Calculated properties

In₃GaN₄ in P-43m | WC (remark: doubtful: it includes the strain energy of another functional's geometry) | InN–GaN mixing energy (F-43m endmembers as reference): 27.19 meV per atom
monoclinic AlGaO3 in C2/m, (100) surface, 15.7 Å film | GGA-PBE | average nearest-neighbor distance ⟨dNN⟩: 1.846 angstrom | slab thickness between the outermost nuclei: 14.91 angstrom | min. internuclear distance: 1.778 angstrom
Ru₂PtNi in P4mm | GGA-PBE | lattice constant a: 2.697 angstrom | c-axis length: 7.464 angstrom | density: 13.95 g/cm^3 | average nearest-neighbor distance ⟨dNN⟩: 2.629 angstrom | min. internuclear distance: 2.611 angstrom
TaW in Cmmm, (100) surface, 9.6 Å thick layer | r2SCAN meta-GGA | surface formation energy: 3.71 J/m^2
YSc₄Al₂InN₈ in Pm | GGA-PBE | average volume per atom: 11.4 A^3/atom
gamma-MoC in P-6m2, neutral Mo vacancy, 36-atom cell, C-rich | SCAN (remark: doubtful: it includes the strain energy of another functional's geometry) | formation enthalpy: 5.75 eV
A15 Mo3Ga in Pm-3n | TPSS | electronic density of states near the Fermi level (within about 0.4 eV): 0.431 states/eV per atom
W3AlC2 in P63/mmc | GGA-PBEsol | lattice constant a: 3.035 angstrom | c-axis length: 18.53 angstrom
low kalsilite (KAlSiO₄), neutral Alᵢ, 42 atoms per supercell | r2SCAN meta-GGA | M_tot per cell: 1 Bohr magnetons | maximum local spin moment: 0.273 Bohr magnetons
TaWS₄ in P-6m2, neutral V_S (next to 3 Ta), 24-atom cell, chemical potentials of the pure elements | PBE+D3(BJ) | formation enthalpy: 3.15 eV
CdInAlO₄ in R3m, (11-20) surface, 5.0 Å thick layer | GGA-PBEsol | surface formation energy: 1.09 J/m^2
SnGe₃ in P3m1, (11-20) surface, 8.3 Å thick hydrogen-passivated film | GGA-PBEsol | slab thickness between the outermost non-H nuclei: 6.412 angstrom | closest contact distance among atoms other than hydrogen: 2.449 angstrom
anti-Ruddlesden-Popper Ca₄P₂O, (100) surface, 6.8 Å thick layer | r2SCAN meta-GGA | surface formation energy: 1.12 J/m^2
GeSi₄ in C2, neutral Siᵢ, 30-site supercell, μ_Ge at the Ge-rich limit | MACE-MPA-0 (machine-learned potential) | formation enthalpy: 2.78 eV
Bi₅SbTe₉, nanosheet | r2SCAN meta-GGA | lattice constant a: 4.382 angstrom | b lattice parameter: 22.81 angstrom | average nearest-neighbor distance ⟨dNN⟩: 3.080 angstrom | thickness d from the bottommost to the topmost atom: 7.548 angstrom | mean bond length at the Te site for 3-fold coordination: 3.117 angstrom
BiS2 in C2/m, (001) surface, 13.2 Å film | PW91 | ionization potential: 5.14 eV
W₂Si₃C₅ in P3m1, N_C (site 5 of 5), N doping level: 20% | GGA-PBE | electronic density of states near the Fermi level (within about 0.4 eV): 0.413 states/eV per atom
BaAl4 in I4/mmm, (100) surface, 11.3 Å film | r2SCAN meta-GGA | electronic density of states near the Fermi level (within about 0.2 eV): 0.381 states/eV per atom
AgCuO in Cmme, neutral Cu_Ag, 24-atom cell, chemical potentials of the pure elements | TPSS (remark: doubtful: it includes the strain energy of another functional's geometry) | formation enthalpy: -0.27 eV
MoP, film, in (10-10) orientation,, ~14 Å thick, outermost P replaced by As | GGA-PBEsol | electron work function: 4.67 eV
alpha-PbF₂, (010) surface, 3.9 Å thick layer | GGA-PBE | theoretical smallest direct gap: 4.564 eV; vs observed: bulk PbF2 (cubic, Fm-3m): band gap = 5.0 eV
La₄As₃N in Pm-3m | MACE-MPA-0 (machine-learned potential) | bulk modulus: 68 GPa
Sr₂AgO₄ in I4/mmm, (001) surface, 6.2 Å thick layer | vdW-DF (remark: doubtful) | electronic density of states near the Fermi level (within about 0.2 eV): 0.311 states/eV per atom
AlAs | GGA-PBEsol | theoretical largest energy gap near the Fermi level: 1.389 eV | theoretical energy gap between occupied and unoccupied states: 1.389 eV; vs observed: band gap = 2.16 eV (cubic, indirect)
rock-salt ZrC, (001) surface, 14.0 Å thick layer | PET-MAD-S 1.6 (machine-learned potential) | surface formation energy: 1.80 J/m^2; vs observed: ZrC (Fm-3m): mean surface energy = 0.9 J/m²
ScVSi2S2 in P4mm, Ti substituting for V, 1 in 4 | PW91 | electronic density of states near the Fermi level (within about 0.4 eV): 0.415 states/eV per atom
CdZn₂O₃ in Imm2, (010) surface, 10.2 Å thick layer | GGA-PBE | ionization potential: 6.10 eV
Ba₂YScSe₅ in Cmc2₁ | DFT-LDA (remark: doubtful: it includes the strain energy of another functional's geometry) | E_f: -1.93 eV per atom
Mg₂Zn₃O₅ in Cm | HSE06 hybrid DFT | theoretical largest energy gap near the Fermi level: 3.383 eV | theoretical energy gap between occupied and unoccupied states: 3.383 eV; vs observed: Zn0.6Mg0.4O (alloy, wurtzite, P63mc): optical gap = 4.35 eV (film, 298 K, direct-gap plot, excitonic edge, barrier layer, optical transmittance)
PbSn₄Se₅ in I4/mmm, (100) surface, 8.5 Å thick layer | DFT-LDA (remark: doubtful: the k-points may have missed a band edge, or a crossing of bands) | electron affinity (EA): 4.07 eV
Ga₄AlP₄As in R3m, (11-20) surface, 7.8 Å thick layer | GGA-PBEsol | average nearest-neighbor distance ⟨dNN⟩: 2.343 angstrom | slab thickness between the outermost nuclei: 6.601 angstrom | min. internuclear distance: 2.318 angstrom
InGa₂AlO₆ in R3, Pb_In, on 1 of 4 sublattice sites | PBE+D3(BJ) | M_tot per cell: 0.926 Bohr magnetons | maximum local spin moment: 0.430 Bohr magnetons